Calculated properties

* Ta(NH2)Br2* + HBr* formation from Ta(HBr)(NH2)Br2* on the (10-11) plane of ε-TaN with a terminating N layer: r²SCAN+rVV10//rev-vdW-DF2 (remark: the same calculation in rev-vdW-DF2 missed its lab check; only an estimate, as no saddle converged; the top lies below the separated reactants or products) activation energy (E_a) relative to the adsorbed reactant state -0.07 eV
* O atom transfer from adsorbed CH3N(CH3)CH2CH(CH2)O to the Al-terminated θ-CuAl2(001) surface, leaving CH3N(CH3)CH2CHCH2*: RPBE//rev-vdW-DF2 (remark: the surface itself rearranges) activation energy (E_a) relative to the adsorbed reactant state 0.39 eV
* Br loss from TiBr4* to give TiBr3* and Br* on the Si-terminated (111) facet of C54-type TiSi2 already carrying 8.8 Si adatoms per nm², 1.36 nm² of surface per periodic cell: r²SCAN+rVV10//rev-vdW-DF2 (remark: the same calculation in rev-vdW-DF2 missed its lab check on clean surfaces' barriers) activation energy (E_a) relative to the adsorbed reactant state 0.28 eV, transition-state energy referenced to the vapour-phase reactant -0.40 eV, ΔΔE_TS (covered − clean, each vs. gas phase) 0.31 eV
* dissociation of adsorbed CH2C(CH2)NH into CH2C(CH2)N* and H* on Si-terminated CoSi2(111): rev-vdW-DF2 (remark: this method missed its lab check) activation energy (E_a) relative to the adsorbed reactant state 0.93 eV
* MoCl2* → MoCl* + Cl* on Mo(110) precovered with 5.3 C/nm², 1.12 nm² of surface per periodic cell: RPBE//rev-vdW-DF2 (remark: the surface itself rearranges; the layer has a lower arrangement that the search missed; the layer rearranges into a higher form than its reference, and a lower one may exist) activation energy (E_a) relative to the adsorbed reactant state 0.02 eV
* dissociation of adsorbed SiBrCH3 into SiCH3* and Br* on Si-terminated NbSi2(10-12): rev-vdW-DF2 (remark: this method missed its lab check; the saddle has no imaginary mode on a rigid slab; the surface itself rearranges) activation energy (E_a) relative to the adsorbed reactant state 0.01 eV
* transfer of one hydrogen atom from adsorbed Mo(NH2)(OH) to the Mo/N-terminated β-Mo2N(001) surface to leave adsorbed Mo(NH)(OH): RPBE//rev-vdW-DF2 (remark: the program warned about an electronic state) activation energy (E_a) relative to the adsorbed reactant state 1.22 eV
* the reaction CH2CHCHCH2O* → CH2CHCHCH2* + O* on Ru(10-11): RPBE//rev-vdW-DF2 activation energy (E_a) relative to the adsorbed reactant state 0.75 eV
* reaction Zn(Me-amd)(C2H5)* → Zn(Me-amd)* + C2H5* on Ir(111), Me-amd: N,N'-dimethylacetamidinate: optB88-vdW//rev-vdW-DF2 (remark: the same calculation in rev-vdW-DF2 missed its lab check; an earlier saddle may be higher) activation energy (E_a) relative to the adsorbed reactant state 0.27 eV, transition-state energy referenced to the vapour-phase reactant -2.76 eV
* reaction Al(C2H5)3* → Al(C2H5)2* + C2H5* on Al/Ni-terminated NiAl(110) precovered with 6.4 CO per nm², 0.94 nm² of surface per periodic cell: r²SCAN+rVV10//rev-vdW-DF2 (remark: the same calculation in rev-vdW-DF2 missed its lab check on clean surfaces' barriers; the saddle has no imaginary mode on a rigid slab) activation energy (E_a) relative to the adsorbed reactant state 0.12 eV, transition-state energy referenced to the vapour-phase reactant -0.75 eV
* CH3CCHCCH3(a) → CH3CCHCCH2(a) + H(a) on RhAl(110)-Al/Rh: optB88-vdW//rev-vdW-DF2 (remark: the same calculation in rev-vdW-DF2 missed its lab check) activation energy (E_a) relative to the adsorbed reactant state 0.42 eV
* the reaction SiH2N(CH3)2* → SiHN(CH3)2* + H* on Sc/Si-terminated ScSi(010) (axes c < a < b): RPBE//rev-vdW-DF2 (remark: the program warned about an electronic state) activation energy (E_a) relative to the adsorbed reactant state 0.45 eV
* elementary step CH2CHCH2NC* → CH2CHCHNC* + H* on the Ni-terminated (100) surface of δ-Ni2Si (axes b < a < c): r²SCAN+rVV10//rev-vdW-DF2 (remark: the same calculation in rev-vdW-DF2 missed its lab check) activation energy (E_a) relative to the adsorbed reactant state 0.89 eV
* the reaction AlCpCl* → AlCl* + (Cp)* on Al-terminated Al3Ta(110): RPBE//rev-vdW-DF2 activation energy (E_a) relative to the adsorbed reactant state 0.72 eV
* HCO* dissociation to CH* + O* at the (111) surface of platinum: RPBE//rev-vdW-DF2 activation energy (E_a) relative to the adsorbed reactant state 2.32 eV
* elementary step *Al(CH3CH(CH2)CH3)2Cl → *Al(CH3CH(CH2)CH3)Cl + *CH3CH(CH2)CH3 over the Al-terminated RuAl (100) facet: RPBE//rev-vdW-DF2 activation energy (E_a) relative to the adsorbed reactant state 0.59 eV, transition-state energy referenced to the vapour-phase reactant 0.12 eV
* dissociation of adsorbed CH2CHC into CHCHC* and H* on Si-terminated NiSi2(111): r²SCAN+rVV10//rev-vdW-DF2 (remark: the same calculation in rev-vdW-DF2 missed its lab check) activation energy (E_a) relative to the adsorbed reactant state 1.65 eV
* reaction SiF* → F* + Si* on Ni/Si-terminated NiSi(010) (axes b < a < c): rev-vdW-DF2 (remark: this method missed its lab check) activation energy (E_a) relative to the adsorbed reactant state 0.77 eV
* AlBr2* dissociation to AlBr* + Br* at the (110) surface of tungsten: rev-vdW-DF2 (remark: this method missed its lab check; a bond is so stretched that an adsorbate may be little more than its pieces; the barrier may be far too high, as the path may not begin at the reactant's lowest pose; the path may not begin at the reactant's pose; the saddle is mainly another motion than the bond's breaking) activation energy (E_a) relative to the adsorbed reactant state 0.39 eV
* reaction TiCpNCl* → TiNCl* + (Cp)* on N/Ti-terminated TiN(100): r²SCAN+rVV10//rev-vdW-DF2 (remark: the same calculation in rev-vdW-DF2 missed its lab check; DFT didn't follow the whole path) activation energy (E_a) relative to the adsorbed reactant state 1.30 eV
* the reaction HF* → F* + H* on Al/Co-terminated CoAl(110): optB88-vdW//rev-vdW-DF2 (remark: the same calculation in rev-vdW-DF2 missed its lab check) activation energy (E_a) relative to the adsorbed reactant state 0.15 eV, transition-state energy referenced to the vapour-phase reactant -0.12 eV
* reaction Sc(CH3CH(CH2)CH3)Cp2* → Sc(CH3C(CH2)CH3)Cp2* + H* on Al/Sc-terminated Al3Sc(111): RPBE//rev-vdW-DF2 (remark: a pose with a barely broken bond is lower) activation energy (E_a) relative to the adsorbed reactant state 0.39 eV
* Si2Cl6(a) → SiCl2SiCl3(a) + Cl(a) on CoSi(100)-Co/Si: optB88-vdW//rev-vdW-DF2 (remark: the same calculation in rev-vdW-DF2 missed its lab check) activation energy (E_a) relative to the adsorbed reactant state 0.11 eV, transition-state energy referenced to the vapour-phase reactant -1.67 eV
* the reaction IrCl(CO)2* → IrCl(CO)* + CO* on Si-terminated IrSi(011) (axes b < a < c): r²SCAN+rVV10//rev-vdW-DF2 (remark: the same calculation in rev-vdW-DF2 missed its lab check) activation energy (E_a) relative to the adsorbed reactant state 0.71 eV